Calculations on Mg12In5Ga2 (C2/m) with DFT-r2SCAN yield an electric field gradient V_zz at Ga of 5.01 ×10²¹ V/m², a η of the EFG at Ga of 0.22, a size of the Ga NMR quadrupolar coupling C_Q of 20.7 MHz and a highest Ga NQR frequency of 10.4 MHz.
With DFT-r2SCAN, we obtain for Ca2Rh3Sb (R-3m) an electric field gradient V_zz at Sb of -6.74 ×10²¹ V/m², a η of the EFG at Sb of 0.00, a size of the Sb NMR quadrupolar coupling C_Q of 88.5 MHz and a highest Sb NQR frequency of 26.6 MHz.
With DFT-r2SCAN, we obtain for Ca3Ge2In3Zn (P-62m) an electric field gradient V_zz at Ge of -13.9 ×10²¹ V/m², a η of the EFG at Ge of 0.00, a size of the Ge NMR quadrupolar coupling C_Q of 65.8 MHz and a highest Ge NQR frequency of 11.0 MHz.
Calculations on La3Rh2Cu2Si4 (Immm) with DFT-r2SCAN yield an electric field gradient V_zz at Rh of -2.76 ×10²¹ V/m², a η of the EFG at Rh of 0.23, an electric field gradient V_zz at Cu of 6.64 ×10²¹ V/m², a η of the EFG at Cu of 0.33, a size of the Cu NMR quadrupolar coupling C_Q of 35.3 MHz and a highest Cu NQR frequency of 18.0 MHz.
With DFT-r2SCAN, we obtain for Al4As4CdSe (R3m) an electric field gradient V_zz at Cd of -10.4 ×10²¹ V/m², a η of the EFG at Cd of 0.00, an electric field gradient V_zz at Se of 10.8 ×10²¹ V/m² and a η of the EFG at Se of 0.00.
Calculations on F6Na2U (Immm) with r2SCAN+U yield an electric field gradient V_zz at Na of 0.074 ×10²¹ V/m², a η of the EFG at Na of 0.47, a size of the Na NMR quadrupolar coupling C_Q of 0.187 MHz and a highest Na NQR frequency of 0.097 MHz.
With r2SCAN+rVV10, we obtain for ClInK6Te4 (P6_3mc) an electric field gradient V_zz at In of 0.47 ×10²¹ V/m², a η of the EFG at In of 0.00, a size of the In NMR quadrupolar coupling C_Q of 8.86 MHz, a highest In NQR frequency of 1.48 MHz, an electric field gradient V_zz at Cl of -0.008 ×10²¹ V/m² and a η of the EFG at Cl of 0.00.
Calculations on FeMn (Pmmn) with DFT-r2SCAN yield an electric field gradient V_zz at Mn of -1.11 ×10²¹ V/m², a η of the EFG at Mn of 0.57, a size of the Mn NMR quadrupolar coupling C_Q of 8.84 MHz, a highest Mn NQR frequency of 2.51 MHz, an electric field gradient V_zz at Fe of 4.21 ×10²¹ V/m² and a η of the EFG at Fe of 0.38.
With DFT-r2SCAN, we obtain for La2Rh2Zn (Immm) an electric field gradient V_zz at Zn of 9.82 ×10²¹ V/m², a η of the EFG at Zn of 0.43, a size of the Zn NMR quadrupolar coupling C_Q of 29.0 MHz and a highest Zn NQR frequency of 8.40 MHz.
Calculations on C12H12CoN10O2 (P2_1/c) with r2SCAN+rVV10 yield an electric field gradient V_zz at Co of -14.5 ×10²¹ V/m², a η of the EFG at Co of 0.70, a size of the Co NMR quadrupolar coupling C_Q of 147 MHz, a highest Co NQR frequency of 29.9 MHz, an electric field gradient V_zz at O of -11.6 ×10²¹ V/m² and a η of the EFG at O of 0.75.
With r2SCAN+rVV10, we obtain for CoMnRb2S4 (Fddd) an electric field gradient V_zz at Rb of 1.90 ×10²¹ V/m², a η of the EFG at Rb of 0.96, a size of the Rb NMR quadrupolar coupling C_Q of 6.13 MHz, a highest Rb NQR frequency of 3.50 MHz, an electric field gradient V_zz at Co of -4.90 ×10²¹ V/m² and a η of the EFG at Co of 0.03.
Calculations on La2NiAg (P21/m) with DFT-r2SCAN yield an electric field gradient V_zz at Ni of 4.07 ×10²¹ V/m², a η of the EFG at Ni of 0.35, a size of the Ni NMR quadrupolar coupling C_Q of 15.9 MHz, a highest Ni NQR frequency of 8.13 MHz, an electric field gradient V_zz at Ag of 5.37 ×10²¹ V/m² and a η of the EFG at Ag of 0.46.
With DFT-r2SCAN, we obtain for YNiIrGe2 (I-4m2) an electric field gradient V_zz at Y of -2.32 ×10²¹ V/m², a η of the EFG at Y of 0.00, an electric field gradient V_zz at Ni of -2.33 ×10²¹ V/m², a η of the EFG at Ni of 0.00, a size of the Ni NMR quadrupolar coupling C_Q of 9.13 MHz and a highest Ni NQR frequency of 4.56 MHz.
With r2SCAN+U, we obtain for F9NaNp2 (Pnma) an electric field gradient V_zz at Na of 0.81 ×10²¹ V/m², a η of the EFG at Na of 0.39, a size of the Na NMR quadrupolar coupling C_Q of 2.03 MHz and a highest Na NQR frequency of 1.04 MHz.
With DFT-r2SCAN, we obtain for VW2 (Fmmm) an electric field gradient V_zz at V of -1.18 ×10²¹ V/m², a η of the EFG at V of 0.82, a size of the V NMR quadrupolar coupling C_Q of 1.48 MHz, a highest V NQR frequency of 0.294 MHz, an electric field gradient V_zz at W of 3.71 ×10²¹ V/m² and a η of the EFG at W of 0.87.
With DFT-r2SCAN, we obtain for Mg3Au4Ga2 (C2/m) an electric field gradient V_zz at Ga of 10.9 ×10²¹ V/m², a η of the EFG at Ga of 0.15, a size of the Ga NMR quadrupolar coupling C_Q of 45.1 MHz and a highest Ga NQR frequency of 22.6 MHz.